First-principles data

Within DFT (r2SCAN), tetragonal Ca₅Au₄Mg (P4/mmm) is found to have an average volume per atom of 25.0 Å³ per atom.
tetragonal NbAlMo₆ (P4/mmm) (+4.5% biaxial strain in the (001) plane) was studied in DFT (r2SCAN), where its density of states within about 0.2 eV of the Fermi energy equals 1.044 states/eV per atom, its strain energy per atom equals 64.59 meV/atom and its average in-plane stress (tensile positive) equals 13.49 GPa.